Simulation summary

We ran DFT-PBEsol on tantalum molybdenum nitride (Ta$_2$MoN$_3$) (space group P-62m, no. 189) and found that its single-crystal elastic constant C33 is 650.0 GPa, its single-crystal elastic constant C44 is 163.5 GPa, its Poisson's ratio (Hill) is 0.312, its longitudinal sound velocity v$_l$ (polycrystalline) is 6.460 km s⁻¹, its aggregate shear-wave velocity V$_S$ is 3.374 km s⁻¹ and its Debye temperature derived from elastic moduli is 505.0 K.
When the Co-Cu-Sn compound CoCuSn$_4$ (space group P4/mmm, no. 123) is calculated with DFT-PBEsol, the single-crystal elastic constant C33 is 142.5 GPa, the single-crystal elastic constant C44 is 32.82 GPa, the Poisson's ratio (Hill) is 0.326, the longitudinal sound velocity v$_l$ (polycrystalline) is 4.080 km s⁻¹, the aggregate shear-wave velocity V$_S$ is 2.072 km s⁻¹ and the Debye temperature derived from elastic moduli is 253.7 K.
When the Zr-V-Ga compound ZrV$_2$Ga$_4$ (space group I4/mmm, no. 139) is calculated with DFT-r2SCAN, the single-crystal elastic constant C33 is 267.0 GPa, the single-crystal elastic constant C44 is 89.43 GPa, the Poisson's ratio (Hill) is 0.227, the longitudinal sound velocity v$_l$ (polycrystalline) is 6.113 km s⁻¹, the aggregate shear-wave velocity V$_S$ is 3.631 km s⁻¹ and the Debye temperature derived from elastic moduli is 482.8 K.
When the Sr-Sc-Zn compound SrSc$_4$Zn$_5$ (space group P4/mmm, no. 123) is calculated with DFT-PBEsol, the single-crystal elastic constant C33 is 106.3 GPa, the single-crystal elastic constant C44 is 52.09 GPa, the Poisson's ratio (Hill) is 0.255, the longitudinal sound velocity v$_l$ (polycrystalline) is 4.893 km s⁻¹, the aggregate shear-wave velocity V$_S$ is 2.807 km s⁻¹ and the Debye temperature derived from elastic moduli is 344.7 K.
We ran DFT-PBEsol on ScNi2P2 (space group I4/mmm) and found that its single-crystal elastic constant C33 is 309.2 GPa, its single-crystal elastic constant C44 is 98.14 GPa, its Poisson's ratio (Hill) is 0.292, its longitudinal sound velocity v$_l$ (polycrystalline) is 7.002 km s⁻¹, its aggregate shear-wave velocity V$_S$ is 3.797 km s⁻¹ and its Debye temperature derived from elastic moduli is 540.5 K.
We ran GFN1-xTB (tight binding) on GeSi3C3Sn (space group P3m1) and found that its single-crystal elastic constant C33 is 302.2 GPa, its single-crystal elastic constant C44 is 52.39 GPa, its Poisson's ratio (Hill) is 0.288 and its Vickers hardness (empirical model) is 10.33 GPa.
We ran DFT-r2SCAN on Ti3Cu2AgS8 (space group R-3m) and found that its single-crystal elastic constant C33 is 141.1 GPa, its single-crystal elastic constant C44 is 14.09 GPa, its highest phonon frequency at q = 0 for the cell used in the calculation is 379.2 cm^-1, its excess enthalpy over a mechanical mixture of R-3m Ti$_3$Cu$_3$S$_8$ and R-3m Ti$_3$Ag$_3$S$_8$ is 4.248 meV per atom, its Poisson's ratio (Hill) is 0.368 and its longitudinal sound velocity v$_l$ (polycrystalline) is 5.482 km s⁻¹.
We ran DFT-PBEsol on hafnium niobium nitride (Hf$_4$NbN$_5$) (space group I4/m, no. 87) and found that its single-crystal elastic constant C33 is 666.1 GPa, its single-crystal elastic constant C44 is 128.8 GPa, its Poisson's ratio (Hill) is 0.256, its longitudinal sound velocity v$_l$ (polycrystalline) is 6.320 km s⁻¹, its aggregate shear-wave velocity V$_S$ is 3.619 km s⁻¹ and its Debye temperature derived from elastic moduli is 534.3 K.
When silver copper tin sulfide (Ag$_2$CuSnS$_4$) (space group I-4, no. 82) is calculated with DFT-PBEsol, the single-crystal elastic constant C33 is 82.68 GPa, the single-crystal elastic constant C44 is 24.09 GPa and the Poisson's ratio (Hill) is 0.391.
We ran DFT-PBEsol on SrRuPF (space group P4/nmm, no. 129) and found that its single-crystal elastic constant C33 is 107.7 GPa, its single-crystal elastic constant C44 is 40.36 GPa, its Poisson's ratio (Hill) is 0.277, its longitudinal sound velocity v$_l$ (polycrystalline) is 5.200 km s⁻¹, its aggregate shear-wave velocity V$_S$ is 2.886 km s⁻¹ and its Debye temperature derived from elastic moduli is 371.6 K.
We ran DFT-PBEsol on the V-Mo compound V$_5$Mo$_4$ (space group I4/mmm, no. 139) and found that its single-crystal elastic constant C33 is 393.9 GPa, its single-crystal elastic constant C44 is 45.61 GPa, its Poisson's ratio (Hill) is 0.371, its longitudinal sound velocity v$_l$ (polycrystalline) is 6.159 km s⁻¹, its aggregate shear-wave velocity V$_S$ is 2.792 km s⁻¹ and its Debye temperature derived from elastic moduli is 389.7 K.
As measured, Nb0.4Mo0.6 (alloy, bcc, Im-3m) has a Debye temperature of 429.4 K (calorimetric). We ran DFT-PBEsol on the Nb-Mo compound Nb$_2$Mo$_3$ (space group R-3m, no. 166) and found that its single-crystal elastic constant C33 is 331.7 GPa, its single-crystal elastic constant C44 is 115.0 GPa, its Poisson's ratio (Hill) is 0.324, its longitudinal sound velocity v$_l$ (polycrystalline) is 6.143 km s⁻¹, its aggregate shear-wave velocity V$_S$ is 3.136 km s⁻¹ and its Debye temperature derived from elastic moduli is 414.1 K.